First-principles data

r²SCAN run on InAl4N2P3 [R3m], +2% biaxial strain in the (0001) plane finished: strain energy = 9.094 meV per atom, mean in-plane stress σ_∥ (positive = tensile) = 4.176 GPa
GFN1-xTB (tight binding) run on 4H-Ag [P63/mmc], -2% uniaxial strain along [11-20] finished: strain energy = 2.595 meV per atom, axial stress under uniaxial loading (tensile positive) = -2.266 GPa
PET-OMat-S (machine-learned potential) run on Co4CuSe8 [F-43m], -0.5% biaxial strain in the (111) plane finished: strain energy = 0.186 meV per atom, mean in-plane stress σ_∥ (positive = tensile) = -0.343 GPa
Stillinger-Weber (force field) run on HgCd3Se2Te2 [R3m], -3% biaxial strain in the (10-10) plane, other dimensions held finished: strain energy = 19.82 meV per atom, mean in-plane stress σ_∥ (positive = tensile) = -3.613 GPa
GFN1-xTB (tight binding) run on Sn5Si3 [P-4m2], +1.12% shear strain between [110] and [001] finished: strain energy = 0.242 meV per atom, shear stress σ_s = 0.261 GPa
SevenNet-0 (machine-learned potential) run on Hf5ZrSn2Ge [Amm2], +2.4% uniaxial strain along [010], other dimensions held finished: strain energy = 5.552 meV per atom, axial stress under uniaxial loading (tensile positive) = 3.364 GPa
rigid-ion Morse (force field) run on Zn2SiO4 [I-42d], -1% uniaxial strain along [001] finished: strain energy = 0.249 meV per atom, axial stress under uniaxial loading (tensile positive) = -0.720 GPa
MACE-MPA-0 (machine-learned potential) run on FeCo9Pt2 [P3m1], +3% biaxial strain in the (11-20) plane, other dimensions held finished: strain energy = 29.05 meV per atom, mean in-plane stress σ_∥ (positive = tensile) = 11.99 GPa
PET-MAD-S 1.6 (machine-learned potential) run on BaSrO2 [P-6m2], +2% uniaxial strain along [11-20], other dimensions held finished: strain energy = 2.762 meV per atom, axial stress under uniaxial loading (tensile positive) = 2.356 GPa
PET-OMat-S (machine-learned potential) run on Mn5Fe [Cm], +1.6% biaxial strain in the (100) plane, other dimensions held finished: strain energy = 7.030 meV per atom, mean in-plane stress σ_∥ (positive = tensile) = 6.185 GPa
PET-MAD-S 1.6 (machine-learned potential) run on Mg2Zn3S2Te3 [R3m], -3% uniaxial strain along [1-100] finished: strain energy = 4.301 meV per atom, axial stress under uniaxial loading (tensile positive) = -1.756 GPa
PET-OMat-S (machine-learned potential) run on ZnS [P63mc], +1% biaxial strain in the (0001) plane finished: strain energy = 1.837 meV per atom, mean in-plane stress σ_∥ (positive = tensile) = 1.439 GPa